Computed values

formula  theory  remark  result
CdSe(110) (F$\bar{4}$3m) contacted by ScSi(001) (Cmcm)  r2SCAN+rVV10 with HSE06 band edges  this method failed a lab check: a barrier's change between two metals on one substrate  Schottky barrier height for electrons -0.377 eV; Schottky barrier height for holes 1.77 eV
Na$_{3}$As(0001) (P6$_{3}$/mmc) contacted by Th(100) (Fm$\bar{3}$m)  r2SCAN+rVV10 with HSE06 band edges  this method failed a lab check: a barrier's change between two metals on one substrate  Schottky barrier height for electrons -0.498 eV; Schottky barrier height for holes 1.21 eV
PdTe$_{2}$ contact to 1L ZrNCl  r2SCAN+rVV10 with HSE06 band edges  this method failed a lab check: a barrier's change between two contacts, against spectra  Schottky barrier height for electrons 0.286 eV; Schottky barrier height for holes 2.60 eV
Ag(001) on KCl(001) (rock salt structure)  r2SCAN+rVV10 with HSE06 band edges  -  Schottky barrier height for electrons 2.59 eV
Si$_{3}$N$_{4}$(10$\bar{1}$0) (P6$_{3}$/m) contacted by BiTi$_{8}$O$_{7}$(010) (Cmmm)  r2SCAN+rVV10 with HSE06 band edges  this method failed a lab check: a barrier's change between two metals on one substrate  Schottky barrier height for electrons 3.26 eV; Schottky barrier height for holes 2.53 eV
SnSb$_{2}$Te$_{4}$(0001) (R$\bar{3}$m) contacted by TiN(100) (Fm$\bar{3}$m)  r2SCAN+rVV10 with HSE06 band edges  this method failed a lab check: a barrier's change between two metals on one substrate  Schottky barrier height for electrons -0.435 eV; Schottky barrier height for holes 0.653 eV
Im-3m Mo(110) on P21/c Ca3WO6(010)  r2SCAN+rVV10 with HSE06 band edges  this method failed a lab check: a barrier's change between two metals on one substrate  Schottky barrier height for electrons 0.401 eV; Schottky barrier height for holes 4.22 eV
Ga$_{2}$AsP(100) (P$\bar{4}$m2) [zincblende (110)] contacted by Ta(110) (Im$\bar{3}$m)  r2SCAN+rVV10 with HSE06 band edges  this method failed a lab check: a barrier's change between two metals on one substrate  Schottky barrier height for electrons 0.978 eV; Schottky barrier height for holes 0.782 eV
Ho/AlGaSb$_{2}$(001) Schottky contact  r2SCAN with HSE06 band edges  this method failed a lab check: a barrier's change between two contacts on one III–V crystal; this method failed a lab check: a barrier's change between two nitrides or other such compounds on Si or Ge; 4f levels left out  Schottky barrier height for electrons -0.0111 eV; Schottky barrier height for holes 0.859 eV
Fm-3m Al(111) on Ibam Ba2ZnBi2(010)  r2SCAN+rVV10 with HSE06 band edges  this method failed a lab check: a barrier's change between two metals on one substrate  Schottky barrier height for electrons 0.213 eV; Schottky barrier height for holes -0.181 eV
P63/mmc AuSn(10-10) on C2/c CaAl4O7(100)  r2SCAN+rVV10 with HSE06 band edges  this method failed a lab check: a barrier's change between two metals on one substrate  Schottky barrier height for electrons 2.58 eV; Schottky barrier height for holes 3.30 eV
BaO(100) (Fm$\bar{3}$m) contacted by Cr$_{2}$AlC(0001) (P6$_{3}$/mmc)  r2SCAN+rVV10 with HSE06 band edges  this method failed a lab check: a barrier's change between two metals on one substrate  Schottky barrier height for electrons 0.708 eV; Schottky barrier height for holes 2.52 eV
ZrSiTe contact to 1L TiS$_{3}$  r2SCAN+rVV10 with HSE06 band edges  this method failed a lab check: a barrier's change between two contacts, against spectra  Schottky barrier height for electrons 0.380 eV; Schottky barrier height for holes 0.736 eV
AlP(100) (F$\bar{4}$3m) contacted by Li(100) (Im$\bar{3}$m)  r2SCAN+rVV10 with HSE06 band edges  this method failed a lab check: a barrier's change between two metals on one substrate  Schottky barrier height for electrons 0.346 eV; Schottky barrier height for holes 1.92 eV
HfO$_{2}$(10$\bar{1}$) (P2$_{1}$/c) contacted by NiSi(001) (Pnma)  r2SCAN+rVV10 with HSE06 band edges  this method failed a lab check: a barrier's change between two metals on one substrate  Schottky barrier height for electrons 1.81 eV; Schottky barrier height for holes 3.85 eV
Ru(0001) deposited on Y$_{2}$SiO$_{5}$(001) (X2 oxyorthosilicate structure)  r2SCAN+rVV10 with HSE06 band edges  -  Schottky barrier height for electrons 3.06 eV